Simulation summary

a-ZnAlOx (Zn:Al = 79:21) by r²SCAN+rVV10 (remark: a learned potential made the glass) => constant-volume specific heat (harmonic approximation, 500 K) 0.628 J g⁻¹ K⁻¹, constant-volume specific heat (harmonic approximation, 600 K) 0.648 J g⁻¹ K⁻¹
a-SiCaMgOx (Si:Ca:Mg = 55:36:9) by r²SCAN+rVV10 (remark: a learned potential made the glass) => constant-volume specific heat (harmonic approximation, 500 K) 0.928 J g⁻¹ K⁻¹, constant-volume specific heat (harmonic approximation, 600 K) 0.976 J g⁻¹ K⁻¹
a-TiBiOx (Ti:Bi = 80:20) by r²SCAN+rVV10 (remark: a learned potential made the glass) => constant-volume specific heat (harmonic approximation, 500 K) 0.581 J g⁻¹ K⁻¹, constant-volume specific heat (harmonic approximation, 600 K) 0.601 J g⁻¹ K⁻¹
a-HfZrBaOx (Hf:Zr:Ba = 79:15:6) by r²SCAN+rVV10 (remark: a learned potential made the glass) => constant-volume specific heat (harmonic approximation, 100 K) 0.124 J g⁻¹ K⁻¹, constant-volume specific heat (harmonic approximation, 150 K) 0.183 J g⁻¹ K⁻¹, constant-volume specific heat (harmonic approximation, 200 K) 0.229 J g⁻¹ K⁻¹, constant-volume specific heat (harmonic approximation, 250 K) 0.264 J g⁻¹ K⁻¹, constant-volume specific heat (harmonic approximation, 300 K) 0.289 J g⁻¹ K⁻¹, constant-volume specific heat (harmonic approximation, 400 K) 0.321 J g⁻¹ K⁻¹
a-HfScOx (Hf:Sc = 67:33) by r²SCAN+rVV10 (remark: a learned potential made the glass) => constant-volume specific heat (harmonic approximation, 500 K) 0.387 J g⁻¹ K⁻¹, constant-volume specific heat (harmonic approximation, 600 K) 0.400 J g⁻¹ K⁻¹
amorphous As38S62 by r²SCAN+rVV10 (remark: a learned potential made the glass) => constant-volume specific heat (harmonic approximation, 100 K) 0.286 J g⁻¹ K⁻¹, constant-volume specific heat (harmonic approximation, 150 K) 0.368 J g⁻¹ K⁻¹, constant-volume specific heat (harmonic approximation, 200 K) 0.418 J g⁻¹ K⁻¹, constant-volume specific heat (harmonic approximation, 250 K) 0.447 J g⁻¹ K⁻¹, constant-volume specific heat (harmonic approximation, 300 K) 0.466 J g⁻¹ K⁻¹, constant-volume specific heat (harmonic approximation, 400 K) 0.486 J g⁻¹ K⁻¹
a-AlSiTeOx (Al:Si:Te = 21:10:69) by r²SCAN+rVV10 (remark: a learned potential made the glass) => constant-volume specific heat (harmonic approximation, 500 K) 0.500 J g⁻¹ K⁻¹, constant-volume specific heat (harmonic approximation, 600 K) 0.518 J g⁻¹ K⁻¹
amorphous Hf79Ba12Al9 oxide by r²SCAN+rVV10 (remark: a learned potential made the glass) => constant-volume specific heat (harmonic approximation, 500 K) 0.335 J g⁻¹ K⁻¹, constant-volume specific heat (harmonic approximation, 600 K) 0.346 J g⁻¹ K⁻¹
a-Al-Mg-O-N (cation ratio Al:Mg = 75:25, N/(N+O) = 0.1) by r²SCAN+rVV10 (remark: a learned potential made the glass) => constant-volume specific heat (harmonic approximation, 500 K) 1.03 J g⁻¹ K⁻¹, constant-volume specific heat (harmonic approximation, 600 K) 1.08 J g⁻¹ K⁻¹
amorphous Ge26As5Te44Se25 by r²SCAN+rVV10 (remark: a learned potential made the glass) => constant-volume specific heat (harmonic approximation, 100 K) 0.189 J g⁻¹ K⁻¹, constant-volume specific heat (harmonic approximation, 150 K) 0.218 J g⁻¹ K⁻¹, constant-volume specific heat (harmonic approximation, 200 K) 0.232 J g⁻¹ K⁻¹, constant-volume specific heat (harmonic approximation, 250 K) 0.239 J g⁻¹ K⁻¹, constant-volume specific heat (harmonic approximation, 300 K) 0.243 J g⁻¹ K⁻¹, constant-volume specific heat (harmonic approximation, 400 K) 0.247 J g⁻¹ K⁻¹
a-TiAlOx (Ti:Al = 61:39) by r²SCAN+rVV10 (remark: a learned potential made the glass) => constant-volume specific heat (harmonic approximation, 100 K) 0.228 J g⁻¹ K⁻¹, constant-volume specific heat (harmonic approximation, 150 K) 0.388 J g⁻¹ K⁻¹, constant-volume specific heat (harmonic approximation, 200 K) 0.523 J g⁻¹ K⁻¹, constant-volume specific heat (harmonic approximation, 250 K) 0.628 J g⁻¹ K⁻¹, constant-volume specific heat (harmonic approximation, 300 K) 0.708 J g⁻¹ K⁻¹, constant-volume specific heat (harmonic approximation, 400 K) 0.814 J g⁻¹ K⁻¹
a-Al-Si-B-O-N (cation ratio Al:Si:B = 37:33:30, N/(N+O) = 0.24) by r²SCAN+rVV10 (remark: a learned potential made the glass) => constant-volume specific heat (harmonic approximation, 100 K) 0.240 J g⁻¹ K⁻¹, constant-volume specific heat (harmonic approximation, 150 K) 0.404 J g⁻¹ K⁻¹, constant-volume specific heat (harmonic approximation, 200 K) 0.550 J g⁻¹ K⁻¹, constant-volume specific heat (harmonic approximation, 250 K) 0.675 J g⁻¹ K⁻¹, constant-volume specific heat (harmonic approximation, 300 K) 0.781 J g⁻¹ K⁻¹, constant-volume specific heat (harmonic approximation, 400 K) 0.940 J g⁻¹ K⁻¹
a-Ge–S (26 at.% Ge and 74 at.% S) by r²SCAN+rVV10 (remark: a learned potential made the glass) => constant-volume specific heat (harmonic approximation, 500 K) 0.556 J g⁻¹ K⁻¹, constant-volume specific heat (harmonic approximation, 600 K) 0.565 J g⁻¹ K⁻¹
a-TaTiOx (Ta:Ti = 70:30) by r²SCAN+rVV10 (remark: a learned potential made the glass) => constant-volume specific heat (harmonic approximation, 500 K) 0.410 J g⁻¹ K⁻¹, constant-volume specific heat (harmonic approximation, 600 K) 0.426 J g⁻¹ K⁻¹
a-Si₀.₁₉₄C₀.₈₀₆:H (28 at.% H, ρ = 1.901 g/cm³) by r²SCAN+rVV10 (remark: a learned potential made the glass) => constant-volume specific heat (harmonic approximation, 500 K) 1.35 J g⁻¹ K⁻¹, constant-volume specific heat (harmonic approximation, 600 K) 1.50 J g⁻¹ K⁻¹
Co–B–P–C metallic glass (82 at.% Co, 6 at.% B, 5 at.% P and 7 at.% C) by r²SCAN (remark: a learned potential made the glass) => constant-volume specific heat (harmonic approximation, 100 K) 0.233 J g⁻¹ K⁻¹, constant-volume specific heat (harmonic approximation, 150 K) 0.323 J g⁻¹ K⁻¹, constant-volume specific heat (harmonic approximation, 200 K) 0.376 J g⁻¹ K⁻¹, constant-volume specific heat (harmonic approximation, 250 K) 0.407 J g⁻¹ K⁻¹, constant-volume specific heat (harmonic approximation, 300 K) 0.428 J g⁻¹ K⁻¹, constant-volume specific heat (harmonic approximation, 400 K) 0.451 J g⁻¹ K⁻¹